DFT results

Within DFT (LDA), MgZn2O3 (space group Cm) (+3.6% biaxial strain in the (100) plane, other dimensions held) is found to have a directionally averaged hole effective mass (harmonic mean) of 0.651 m₀. ZrCoP (space group F-43m) was studied in WC, where its directionally averaged hole effective mass (harmonic mean) equals 1.228 m₀. Within rev-vdW-DF2, monoclinic SnCdMg2O4 (space group Pm) (at 2 GPa) is found to have a directionally averaged hole effective mass (harmonic mean) of 0.534 m₀. In experiments on unstrained MnS (α, Fm-3m), the ordered moment is 5 μB (for Mn, 4.2 K). Within DFT-PBEsol, rhombohedral MnS (space group R-3m) (+3.6% biaxial strain in the (0001) plane) is found to have a directionally averaged hole effective mass (harmonic mean) of 0.241 m₀, a largest local magnetic moment (spin contribution) of 3.994 μB and an average in-plane stress (σ_xx + σ_yy)/2 (tensile > 0) of 4.841 GPa. Within TPSS, hexagonal Mg2Br3I (space group P-6m2) is found to have a directionally averaged hole effective mass (harmonic mean) of 1.881 m₀. Within DFT-PBE, trigonal Ge2SbScTe5 (space group P3m1) is found to have a directionally averaged hole effective mass (harmonic mean) of 0.121 m₀. Within AM05, BaFCl (space group P4/nmm) (-0.5% biaxial strain in the (100) plane) is found to have a directionally averaged hole effective mass (harmonic mean) of 1.528 m₀, an E(ε) − E(0) of 0.282 meV per atom and an average in-plane stress (σ_xx + σ_yy)/2 (tensile > 0) of -0.397 GPa. Within DFT-PBEsol, rhombohedral NbTaAgLiO6 (space group R3) (+2% uniaxial strain along [1-100]) (remark: doubtful) is found to have a directionally averaged hole effective mass (harmonic mean) of 1.763 m₀. rhombohedral LuKS2 (space group R-3m) was studied in vdW-DF, where its directionally averaged hole effective mass (harmonic mean) equals 0.540 m₀. trigonal Ga2PAs (space group P3m1) was studied in DFT-r2SCAN, where its directionally averaged hole effective mass (harmonic mean) equals 0.187 m₀. Ca3Sn2O7 (space group Cmcm) was studied in DFT-PBEsol, where its directionally averaged hole effective mass (harmonic mean) equals 1.654 m₀. rhombohedral In4SiGe3O14 (space group R-3m) (-2% uniaxial strain along [1-100]) was studied in DFT-r2SCAN (remark: doubtful), where its directionally averaged hole effective mass (harmonic mean) equals 2.502 m₀. tetragonal Sn2KCl5 (space group I4/mcm) (at 2 GPa) was studied in DFT-PBE, where its directionally averaged hole effective mass (harmonic mean) equals 1.270 m₀. Within DFT (LDA), orthorhombic ZrO2 (space group Pca2_1) (-0.5% biaxial strain in the (001) plane) is found to have a directionally averaged hole effective mass (harmonic mean) of 1.957 m₀. Within DFT-PBE, monoclinic Al3Ga2InN6 (space group Cm) (+2.25% shear strain between [010] and [100]) is found to have a directionally averaged hole effective mass (harmonic mean) of 0.684 m₀, an E(ε) − E(0) of 1.647 meV per atom and a τ of 1.980 GPa. Within DFT-PBEsol, W3MoO12 (space group Amm2) (-2% uniaxial strain along [100]) (remark: doubtful) is found to have a directionally averaged hole effective mass (harmonic mean) of 1.606 m₀.